Calculated properties

## amorphous Si3N4, surface groups: 4.3 NH2/nm² + 4.3 NH/nm², reaction N-H* + RuCpEt(CO)2 → N-RuEt(CO)2* + CpH (RuCpEt(CO)2 = dicarbonyl(cyclopentadienyl)(ethyl)ruthenium), 1.16 nm² cell, gas at 10 Pa
transition-state theory on rev-vdW-DF2//r²SCAN+rVV10 results
remark: not checked against measurements; its edge-sharing tetrahedra may be unusually reactive; one patch of a glass that a learned potential made; the slab has a lower form
Arrhenius desorption energy E_des of the gaseous product, T = 250 °C: 0.47 eV
log10 k_des (k_des in s⁻¹) for the gaseous product at 250 °C: 12.4